[TASK] a C dangling bond (backed by three Si, a C adatom over a second-layer C) near the interface of SiO2 on the polar faces of 4H-SiC (model 2), 0.4 Å into the amorphous SiO2 from interface 1, the Si face, (0001), of 4H-SiC against SiO2 (remark: one site in one model; shallow levels aren't counted): trap charge state in equilibrium with EF at Ev of 4H-SiC = 1 e, equilibrium defect charge with EF aligned to the bottom of the conduction band of 4H-SiC = 0.00 e